Computed values

r2SCAN predicts that an isolated 0.63 nm thick (110) slab of Al2Pt (#225) (3-atomic-layer-thick film) (remark: not checked against measurements) has an excess energy with respect to bulk at 0 K of 0.523 eV/atom and an effective surface energy γ_eff at 0 K (excess energy per nominal area) of 1.53 J/m². r²SCAN on r²SCAN+rVV10 geometries predicts that the reaction Ge-Se + H2O → Ge-OH + H-Se of one molecule with one Ge-Se bond in amorphous GeSe (at one 2.43 Å bond picked for a low transition state, with the attacked Ge bonded to 2 Se and 2 Ge, and the leaving Se to 2 Ge at an angle of 94° to the bond) (remark: the same calculation in r2SCAN+rVV10 missed its lab check on reaction energies; a learned potential made the glass) has a reaction energy relative to the gas-phase molecule and the pristine glass (negative = exothermic) of 0.44 eV. r²SCAN+rVV10 gives an isolated B adatom on the bare TaC(100) surface (remark: not checked against measurements) an adatom binding energy relative to the free atom (negative = bound) of -4.872 eV. harmonic transition-state theory on r²SCAN+rVV10//rev-vdW-DF2 predicts that the reaction Ru(EtCp)(dmpd)* → Ru(dmpd)* + (EtCp)* on Ru(10-15) precovered with 5.9 CO per nm² (1.69 nm² cell, dmpd: 2,4-dimethylpentadienyl) (remark: the same calculation in rev-vdW-DF2 missed its lab check on clean surfaces' barriers; any barrier to entering the layer is left out; no saddle was found on the path; may be too fast, as any rise to the separated fragments isn't counted) has a log10 of the reactive sticking coefficient at 300 °C, neglecting site blocking by the layer of 0.0. TASK on r²SCAN geometries predicts that crystalline BAs (F-43m) containing 3.12 Mg_B impurities per hundred B sites (1.1×10²¹ cm⁻³) (periodically repeated neutral dopants, lattice constants fixed at the undoped r2SCAN values, no SOC) (remark: the same calculation in HSE06 missed its lab check) has a calculated shift in band-gap energy when the undoped host is given as many holes, balanced by a uniform negative background charge of 0.020 eV, a m*_opt (undoped host + jellium, same hole concentration) of 0.312 m₀ and an unscreened plasmon energy of the undoped host at matched hole density in a homogeneous neutralizing background of 2.25 eV. r2SCAN predicts that Cu substituting for Ta at the (11-22) twin boundary in WC-type TaN (one solute atom per 0.84 nm²) (remark: not checked against measurements; the solute relaxes over 1 Å off that site) has a min E_seg vs. substitutional solute in bulk TaN (E_seg < 0: segregation favored) of -2.21 eV. transition-state theory on RPBE//r²SCAN+rVV10 predicts that the reaction OH* + MeOH → OMe* + H2O (surface group's replacement) on hydroxylated cubic bixbyite In2O3(111) with 3.4 bridging OH groups per nm² (1.78 nm² supercell) (remark: not checked against measurements; the barrier may be largely the molecule's release from another site; the products lie above the transition state) has a log10(rate/s⁻¹) per free site from the gas at 1 Torr, 400 °C of -0.7, a log₁₀ of the first-order rate constant for reaction from the adsorbed state, in s⁻¹, at 100 °C of 4.7, a log₁₀ of the first-order rate constant for reaction from the adsorbed state, in s⁻¹, at 200 °C of 6.4, a log₁₀ of the first-order rate constant for reaction from the adsorbed state, in s⁻¹, at 300 °C of 7.5 and a log₁₀ of the first-order rate constant for reaction from the adsorbed state, in s⁻¹, at 400 °C of 8.3. RPBE gives Ta occupying an Al site at the coincidence-site-lattice Σ9 (221)[1-10] symmetric tilt boundary in CsCl-type NiAl (one impurity atom per 0.74 nm²) (remark: not checked against measurements) a min E_seg vs. substitutional solute in bulk NiAl (E_seg < 0: segregation favored) of -0.64 eV. PBEsol with a finer k-mesh on r²SCAN+rVV10 geometries gives a VN(001)/P4mm-BaTiO3(001)/VN(001) capacitor under short-circuit boundary conditions (16 cation planes thick, ending in TiO2 below and BaO above, rock-salt VN strained to fit the film, abrupt single-domain model, polarized toward the top interface) (remark: the same calculation in HSE06 missed its lab check; carriers spilled into the film in r2SCAN+rVV10, so barriers and fields reflect a pinned band edge, not the interface) an electron barrier height for polarization directed away from the interface of -0.11 eV, an electron injection barrier at the electrode to which the polarization points of -0.01 eV, a hole barrier height for polarization directed away from the interface of 1.93 eV and a p-type SBH (polarization into the interface) of 1.83 eV. PBEsol + non-self-consistent spin-orbit coupling on rescaled r²SCAN geometries gives a free-standing 1.75 nm thick (112) film of NbP (I41md) (16 atomic layers, unlike faces with the top one Nb-terminated, 300 K, current along [11-1]) (remark: not checked against measurements; functionals differ widely on its moments) a width-normalized ballistic conductance of 2.42 G₀/nm, a ballistic conductance per unit cross-sectional area of 0.108 ×10¹⁵ S/m², a ballistic conductance per unit area relative to bulk of 3.06 and a σ/σ_bulk (same constant τ) of 1.78. rev-vdW-DF2 gives atomic hydrogen adsorbed on the Ir(211) surface at a cyclopentadienyl precoverage of 2.2 nm⁻² (supercell area of 1.82 nm²) a minimum adsorbate–surface H–Ir distance of 1.61 angstrom. rev-vdW-DF2 gives the band of the bend of OH bonded to Hf and two Zr (the higher in wavenumber of 2 such; one mode per cell) at the reacting site before the step O-HfCl3* + H2O → O-HfCl2(OH)* + HCl (earlier: HfCl4 binds at O-H and loses Cl as HCl) on hydroxylated monoclinic ZrO2(-111), with 4.5 bridging OH per nm² (1.3 nm² cell) (remark: such values missed their lab check in r2SCAN+rVV10) a band position (harmonic approximation) of 857 cm-1. LAK on r²SCAN geometries gives a Zn atom (bonded to 3 O; to 4 O without the defect; 2.84 Å from the defect) at an O vacancy with one H 2.5 Å away (charge -1; as H on metal; the missing O was bonded to 1 In and 2 Zn; the metals nearest to the vacant site are Zn at 1.2 Å, In at 1.9 Å, Zn at 2.8 Å, Ga at 3.1 Å and Ga at 3.4 Å) in low-density amorphous structure of InGaZnO4 at 5.24 grams per cubic centimetre (remark: such values missed their lab check; a learned potential made the glass; metals trap two of the electrons, and in HSE06 such forms are almost never as stable as charge +1) a ⁶⁷Zn quadrupole coupling constant (C_Q) of 51.9 MHz. B3LYP-D4/C-PCM predicts that the second transition state in the aqueous oxidation of the Ge-Si bond of GeH(SiH3)2-SiH3 (a cluster model of SiGe) by H2O2 with NH3 (3 further explicit waters, etchant at 1 mol/L, its parts already together, multistep oxidation; at this point: Ge-O forms, Ge-Si breaks, O-O breaks and 2 H transfers) has an internuclear distance of the scissile Ge–Si bond to the leaving group of 2.817 angstrom, a magnitude of the imaginary wavenumber of 250 cm-1, a Ge···O distance for the bond being formed of 2.782 angstrom and an attack angle relative to the bond to the leaving group of 36 deg. r²SCAN + T-matrix predicts that Mo incorporated on the Ga sublattice in β-Ga2O3 (Ga(tetrahedral) site, defect charge +1, total spin moment 2 μB) (remark: not checked against measurements; the defect's scattering is probably a little low; a charged defect's resonance can depend on the cell's size; leaves out scattering by the defect's spin or reorientation) has a lowest resonant phonon-scattering frequency, sharp or broad, from the scattering phase shifts of 1.6 THz. rev-vdW-DF2 predicts that the reaction Al(MeCp)Cl2* → AlCl2* + (MeCp)* on Al-terminated D023-ZrAl3(110) has an Al–C distance in the transition state, breaking bond of 2.47 angstrom, a magnitude of the imaginary frequency at the transition state in the rigid-slab approximation of 45 cm-1, a net QTAIM charge on the adsorbate in the transition state of -1.44 e and a ZPE correction to Ea,fwd of -0.04 eV. transition-state theory on PBEsol with r²SCAN+rVV10's prefactor predicts that a lone Zn ad-atom on Cu(100) (remark: the same calculation in r2SCAN+rVV10 missed its lab check on barriers; the prefactor is assumed, and may be tenfold off) has an exchange frequency per pathway with a surface atom at 25 °C of 0.00059 s⁻¹, an exchange frequency per pathway with a surface atom at 100 °C of 0.88 s⁻¹, an exchange frequency per pathway with a surface atom at 250 °C of 3700 s⁻¹ and an exchange frequency per pathway with a surface atom at 400 °C of 370000 s⁻¹. HSE06 on r²SCAN geometries gives a Ga atom (bonded to 4 O; 3.70 Å from the defect) at interstitial H (charge -1; as H on metal; nearest metals Ga at 1.6 Å, In at 2.1 Å, Ga at 3.0 Å, Ga at 3.0 Å and Ga at 3.3 Å) in amorphous In-Ga oxide (In:Ga = 1:5) (remark: such values missed their lab check; a learned potential made the glass; usually not the lowest form at this charge) a NQCC C_Q for Ga-71 of 29.9 MHz. ωB97M-V/SMD//B3LYP-D4 with no outer waters gives the [Ce(NO3)(H2O)8]³⁺ complex in water (tricapped trigonal prismatic, singlet, ligand bound by 1 O; ligand, in any protonation state: nitrate) an IAO charge on Ce of 1.53 e, an IAO charge on the NO3 ligand of -0.56 e, an average IAO charge per water ligand of 0.25 e and an IAO partial charge of the most positively charged hydrogen atom of 0.443 e. r²SCAN+rVV10 predicts that Ba incorporated on the Al sublattice in ordered Ga0.5Al0.5Sb (#115) (ordered phase of the alloy) has a number of unpaired electrons (q = 0) of 1, a number of unpaired electrons (q = -1) of 0.0 and a μ_Ba in the PAW sphere at defect charge state q = 0 of 0.02 μB. r²SCAN on HSE06 geometries gives a N-on-B antisite defect in h-BN (#194) (at the measured lattice, charge -1, spin 1/2, about Cs symmetry, nucleus: B with 3 N at 1.38 to 1.48 Å, 2.84 Å from the atom with the most spin, mean of 2 alike) (remark: a lower, rearranged state exists; in a test radical the isotropic part was over 25% off the all-electron value) an isotropic ¹¹B hyperfine coupling constant of -3.22 MHz and a dipolar hyperfine coupling T of ¹¹B (A∥ = a_iso + 2T) of -1.40 MHz. rev-vdW-DF2 predicts that CH2* on CH2CHCH2-precovered Mo(110), 2.7 CH2CHCH2 nm⁻² (supercell area of 1.12 nm²) (remark: this method missed its lab check on clean surfaces) has an E_form using CH4 gas and H2 gas as references of 0.18 eV and an adsorption energy relative to that on the clean surface (positive = destabilized) of -0.06 eV. LAK on r²SCAN geometries gives InGaZnO4 (R3m) with Re on 11.1% of the Zn sites (1.4×10²¹ cm⁻³) (crystal with Ga and Zn in separate layers, periodic array of neutral dopants, at the undoped r2SCAN lattice, site symmetry 1, no spin-orbit coupling) (remark: the same calculation in HSE06 missed its lab check; another form is close in energy, and other methods may prefer it) a calculated ΔEg on doping (host-like band edges) of 0.273 eV. r²SCAN+rVV10 predicts that Cl-substituted α-Al2O3(1-102) (initially bare, 4.1 O replaced per nm², 2 Cl per replaced O) (1.22 nm² supercell) (remark: a rebuilt layer, which a real surface needn't reach; from a provisional projection) has a back-bond strength as mean ICOHP before modification, Al–O bonds that stay intact at surface Al bonding to 1 added Cl of -4.71 eV and a final-state average ICOHP of the unbroken back bonds to O of surface Al atoms having 1 added Cl neighbors of -4.86 eV.